DFT results

We ran HSE06 hybrid DFT on MgCu2GeTe4 (I-42m) and found that its theoretical electronic gap between occupied and empty levels is 1.012 eV.

We ran r2SCAN meta-GGA on a neutral Y vacancy (17-fold site) in Y3Zn9Al2 (C2/m) (28-atom cell) and found that its average outward displacement of the defect's nearest neighbors is -0.025 Å and its largest atomic shift in the host crystal is 0.095 Å.

When the (001) surface of FeBi2F8 (iron bismuth fluoride) (No. 12) (8.8 Å thick film) is calculated with HISS, the theoretical band gap is 4.2 eV.

We ran optB88-vdW on a neutral silver vacancy (V_Ag) (site 2 of 2) in Ba2Ag2Se3 (barium silver selenide) (No. 2) (28-atom cell, chemical potentials of the pure elements) (remark: doubtful: it includes the strain energy of another functional's geometry) and found that its formation energy E_f is 0.8 eV.

When the (11-20) surface of Mg2PbS3 (P-3m1) (3.8 Å film) is calculated with HSE06 hybrid DFT, the theoretical band gap is 3.5 eV.

We ran HSE06 hybrid DFT on the (110) surface of SrMoF6 (strontium molybdenum fluoride) (No. 87) (4.3 Å thick film) and found that its maximum spin magnetic moment on a single atom is 1.738 μB.

When the (100) surface of K2PdTe2 (potassium palladium telluride) (No. 71) (8.0 Å thick film) is calculated with HISS (remark: doubtful: it includes the strain energy of another functional's geometry), the surface energy σ is 0.6 J/m^2.

We ran DFT (PBEsol) on nickel at the platinum position (Ni_Pt) (6-fold site) in Pt3Se4 (platinum selenide) (No. 141) (1 of 12 replaced) and found that its unit-cell edge length a is 7.359 Å, its lattice parameter c is 10.44 Å, its average distance from the dopant site to its 6 nearest neighbors is 2.416 Å and its ΔV/V (per-atom volumes) is -1.397 %.